DFT results

an extra Li atom in amorphous SiOₓ with x = 1.5, Fermi level at mid-gap / HSE06 on r2SCAN geometries (remark: not checked against measurements; the glass is a bond-switching model) / preferred charge state 1 e
removal of one oxygen atom from an isolated ReO<sub>3</sub> molecule to leave ReO<sub>2</sub> / B2GP-PLYP-D3(BJ)//ωB97X-D3(BJ) (remark: not checked against measurements) / BDE(0 K) 6.73 eV
4H-SiC(0001), with one H on each top Si atom, after adsorbing 12.2 H per nm², removal of one surface atom as SiH3(g), in-plane supercell area: 0.98 nm2 / r2SCAN+rVV10 (remark: not checked against measurements; a rebuilt layer, which a real surface needn't reach; an upper bound; on the hexagonally stacked one of this polytype's two terraces) / E<sub>removal</sub> (easiest site found, any ligands from the surface) 3.17 eV
α-quartz SiO2 (P3221), Zn on Si's site, in its lowest form at each charge / HSEsol (remark: depends on the cell's size; not checked against measurements) / pressure coefficient of ε(0/-1) − E<sub>V</sub> -84 meV/GPa / d[E<sub>C</sub> − ε(0/-1)]/dP 188 meV/GPa
OH on the (111) surface of rhodium precovered with 6.0 CH<sub>3</sub>C species per nm², periodic surface cell of 1.01 square nanometres / optB88-vdW//rev-vdW-DF2 (remark: the same calculation in rev-vdW-DF2 missed its lab check on clean surfaces) / formation energy referenced to gas-phase H<sub>2</sub>O and H<sub>2</sub> 0.12 eV / change in adsorption energy relative to the clean surface (positive = weaker binding) 0.16 eV
bare C54-TiSi2(001), MoO2Cl2 adsorbed on a full inhibitor layer of acetic acid (bound by AcOH → C2H3O2* + H*; 3.2 per nm²), 1.57 nm² cell / transition-state theory on optB88-vdW//r2SCAN+rVV10 (remark: not checked against measurements; the slab has a lower form; with estimated vibrations) / Arrhenius E<sub>des</sub> for intact molecular desorption at 400 °C 1.77 eV / log10 of the rate coefficient for molecular desorption in s⁻¹ at 250 °C 2.2 / log10 of the rate coefficient for molecular desorption in s⁻¹ at 400 °C 6.0 / log10 of the rate coefficient for molecular desorption in s⁻¹ at 550 °C 8.4
amorphous 2:1:2 indium-gallium-zinc oxide, In atom (bonded to 5 O at 2.06 to 2.23 Å), no defects, quench #4 / HSE06 on r2SCAN geometries (remark: such values missed their lab check, which had only other elements; a learned potential made the glass) / indium-115 quadrupolar coupling C_Q 90 MHz
reaction Ru(EtCp)(dmpd)* → Ru(CH3C(CH)CHC(CH2)CH3)(EtCp)* + H* on Ru(10-15), dmpd: 2,4-dimethylpentadienyl / harmonic transition-state theory on r2SCAN+rVV10//rev-vdW-DF2 (remark: the same calculation in rev-vdW-DF2 missed its lab check on barriers) / log10 of the rate constant of the forward reaction in s⁻¹ at 200 °C 10.2 / log10 of the rate constant of the forward reaction in s⁻¹ at 300 °C 10.7 / log10 of the rate constant of the forward reaction in s⁻¹ at 400 °C 11.1 / log₁₀(k_−1/s⁻¹), reverse step, per site with θ = 1 for each reacting adsorbate, T = 300 °C -4.4 / log₁₀ of the surface reaction probability per collision from the gas phase at 300 °C 0.0